Simulation summary

| crystal | case | theory | remark | result |
|---|---|---|---|---|
| CCHCH(C)O* → CCHCHO* + C* on Ir(111) | - | rev-vdW-DF2 | this method missed its lab check | activation energy (E$_a$) relative to the adsorbed reactant state 0.55 eV |
| reaction Mo((CH3)3CN)2(N(CH3)2)2* → Mo((CH3)3CN)2(CH3NCH2)(N(CH3)2)* + H* on Mo(321) | - | RPBE//rev-vdW-DF2 | only an estimate, as no saddle converged; further bonds break past the saddle | activation energy (E$_a$) relative to the adsorbed reactant state 0.91 eV; transition-state energy relative to the gas-phase reactant 0.16 eV |
| Ti(NH$_2$)* → Ti(NH)* + H* on N/Ti-terminated TiN(100) | - | rev-vdW-DF2 | this method missed its lab check; the barrier may be too low, as DFT didn't follow the whole path | activation energy (E$_a$) relative to the adsorbed reactant state 0.82 eV |
| CH$_3$CHCH$_2$_ads → CH$_3$CCH$_2$_ads + H_ads on aluminum-terminated RuAl(100) | - | rev-vdW-DF2 | this method missed its lab check | activation energy (E$_a$) relative to the adsorbed reactant state 1.01 eV; transition-state energy relative to the gas-phase reactant 0.15 eV |
| bond scission of adsorbed CH$_3$NC(CH$_3$)NC that gives CH$_2$NC(CH$_3$)NC* and H* on ruthenium (10-15) | - | RPBE//rev-vdW-DF2 | - | activation energy (E$_a$) relative to the adsorbed reactant state 0.71 eV |
| the reaction AlH3* → AlH2* + H* on Al/Ir-terminated IrAl(110) | - | rev-vdW-DF2 | this method missed its lab check; a bond is so stretched that an adsorbate may be little more than its pieces | activation energy (E$_a$) relative to the adsorbed reactant state 0.12 eV |
| the reaction Co(CH2CHCH2)* → Co* + CH2CHCH2* on Si-terminated CoSi2(111) | - | optB88-vdW//rev-vdW-DF2 | the same calculation in rev-vdW-DF2 missed its lab check | activation energy (E$_a$) relative to the adsorbed reactant state 0.84 eV |
| SiH$_2$Cl_ads → SiHCl_ads + H_ads on silicon-terminated NiSi$_2$(111) | - | r2SCAN+rVV10//rev-vdW-DF2 | the same calculation in rev-vdW-DF2 missed its lab check | activation energy (E$_a$) relative to the adsorbed reactant state 0.78 eV |
| the reaction CH3* → CH2* + H* on Co(0001) | - | r2SCAN+rVV10//rev-vdW-DF2 | the same calculation in rev-vdW-DF2 missed its lab check | activation energy (E$_a$) relative to the adsorbed reactant state 0.85 eV |
| the reaction SiN(C(CH3)(NCH3))(CH3)* → Me-amd* + Si* on Cu(111) | Me-amd: N,N'-dimethylacetamidinate | RPBE//rev-vdW-DF2 | - | activation energy (E$_a$) relative to the adsorbed reactant state 1.04 eV |
| elementary step CH$_4$* → CH$_3$* + H* on the Si-terminated (011) surface of PtSi (axes b < a < c) | - | optB88-vdW//rev-vdW-DF2 | the same calculation in rev-vdW-DF2 missed its lab check | activation energy (E$_a$) relative to the adsorbed reactant state 1.36 eV; transition-state energy relative to the gas-phase reactant 1.18 eV |
| the reaction Ti(CH3)2Cp2* → Ti(CH3)2(Cp)* + (Cp)* on Si-terminated C54-TiSi2(111) | - | r2SCAN+rVV10//rev-vdW-DF2 | the same calculation in rev-vdW-DF2 missed its lab check; a much lower path may exist; DFT didn't follow the whole path | activation energy (E$_a$) relative to the adsorbed reactant state 1.20 eV; transition-state energy relative to the gas-phase reactant 0.50 eV |
| the reaction AlH(CH3)2F* → AlH(CH3)F* + CH3* on Al-terminated γ-TiAl(110) | - | rev-vdW-DF2 | this method missed its lab check; further bonds break past the saddle | activation energy (E$_a$) relative to the adsorbed reactant state 0.20 eV |
| splitting of chemisorbed SiCl$_3$N(CH$_3$)$_2$ into adsorbed SiCl$_2$N(CH$_3$)$_2$ and a chlorine adatom on Si-terminated WSi$_2$(112) with the tetragonal structure | - | optB88-vdW//rev-vdW-DF2 | the same calculation in rev-vdW-DF2 missed its lab check | activation energy (E$_a$) relative to the adsorbed reactant state 0.70 eV; transition-state energy relative to the gas-phase reactant -0.35 eV |
| reaction Ru(acac)2* → Ru(acac)* + acac* on Ru/Si-terminated CsCl-type RuSi(110) | acac: acetylacetonate | r2SCAN+rVV10//rev-vdW-DF2 | the same calculation in rev-vdW-DF2 missed its lab check; the surface itself rearranges; DFT didn't follow the whole path | activation energy (E$_a$) relative to the adsorbed reactant state 0.95 eV |
| splitting of chemisorbed Mo(OH) into adsorbed MoO and a hydrogen adatom on Si-terminated MoSi$_2$(112) with the tetragonal structure | - | RPBE//rev-vdW-DF2 | - | activation energy (E$_a$) relative to the adsorbed reactant state 1.32 eV |
| splitting of surface-bound Ta(NH)Br into surface-bound TaBr and NH on the nitrogen-terminated (10-11) face of the epsilon phase of TaN | - | r2SCAN+rVV10//rev-vdW-DF2 | the same calculation in rev-vdW-DF2 missed its lab check; the saddle has no imaginary mode on a rigid slab | activation energy (E$_a$) relative to the adsorbed reactant state 0.89 eV |
| the reaction hfac* → CHC(CF3)O* + CF3CO* on Rh(111) | hfac: hexafluoroacetylacetonate | rev-vdW-DF2 | this method missed its lab check | activation energy (E$_a$) relative to the adsorbed reactant state 0.72 eV |
| surface reaction CCHCCHC_ads → CCHC_ads + CHC_ads over Ni(111) | - | rev-vdW-DF2 | this method missed its lab check | activation energy (E$_a$) relative to the adsorbed reactant state 1.47 eV |
| surface reaction Pt(CH$_2$)(CH$_3$)_ads → Pt(CH$_3$)_ads + CH$_2$_ads over Pt(111) | - | optB88-vdW//rev-vdW-DF2 | the same calculation in rev-vdW-DF2 missed its lab check | activation energy (E$_a$) relative to the adsorbed reactant state 0.77 eV |
| Mo(NH$_3$)F$_4$* → Mo(NH$_2$)(HF)F$_3$* on the Mo/N-terminated β-Mo$_2$N(001) surface | - | RPBE//rev-vdW-DF2 | - | activation energy (E$_a$) relative to the adsorbed reactant state 1.18 eV |
| dissociation step *CH$_3$C(C)CH → *CH$_3$CCH + *C on the (110) facet of NiAl terminated by both Al and Ni | - | optB88-vdW//rev-vdW-DF2 | the same calculation in rev-vdW-DF2 missed its lab check | activation energy (E$_a$) relative to the adsorbed reactant state 1.06 eV |
| CH$_3$CH(CH$_3$)NH* → CH$_3$CH(CH$_3$)N* + H* on Ni/Si-terminated NiSi(111) | - | optB88-vdW//rev-vdW-DF2 | the same calculation in rev-vdW-DF2 missed its lab check | activation energy (E$_a$) relative to the adsorbed reactant state 0.73 eV |
| the reaction Ta(CH3NCH2)(N(CH3)2)* → Ta(N(CH3)2)* + CH3NCH2* on Al-terminated Al3Ta(110) | - | RPBE//rev-vdW-DF2 | a much lower path may exist | activation energy (E$_a$) relative to the adsorbed reactant state 1.85 eV |